Simulation summary

In2PAs in Pm, neutral As vacancy (site 2 of 3), 24-atom cell by DFT (PBEsol) -> mean outward NN displacement Δr around the defect -0.207 Å, maximum change in position of a host atom 0.682 Å
Ti2CoAl3 in Pmm2 by AM05 -> DOS within ~0.4 eV of E_F 0.813 states/eV per atom, highest spin magnetic moment among all atomic sites 0.015 Bohr magnetons
CdZnS2 in R3m, neutral Cd vacancy, 28-atom cell, from the pure elements by MS2 (remark: doubtful: it includes the strain energy of another functional's geometry) -> formation energy 3.6 eV
Mg2BiSb3O12 in Cmm2 by DFT-LDA -> m_e* 0.26 m_e
Sc3Al in P63/mmc by DFT (r2SCAN) -> lattice parameter a 6.312 Å, length of lattice vector c 5.042 Å
TiTaAl6 in Cmmm, biaxially strained by +1.5% in the (001) plane (tetragonal {110}) by DFT-LDA -> DOS within ~0.4 eV of E_F 0.312 states/eV per atom
LaH3 in Fm-3m, (110) surface, 5.8 Å film by DFT (PBEsol) -> ionisation energy 2.5 eV
tungsten mononitride(10-10) surface in P63mc, 5.0-Å-thick slab by DFT (PBE) (remark: doubtful) -> DOS within ~0.4 eV of E_F 0.813 states/eV per atom
Zn3Pb in Pm-3m by DFT (PBEsol) -> shear sound speed (polycrystalline) 0.827 km s⁻¹, θ_D from elastic constants 105.4 K
chalcopyrite AgInSe2 in I-42d, (110) surface, 6.4 Å film by DFT (PBEsol) -> CBM depth below vacuum 4.4 eV
rhodium monogermanide in Pnma, neutral Ge_Rh, Ge-rich case, periodic cell with 32 atoms by DFT (r2SCAN) -> formation energy 0.8 eV
Cs2NaBr3(11-20) surface in P-3m1, 7.1-Å-thick slab by DFT (PBE) -> CBM depth below vacuum 1.7 eV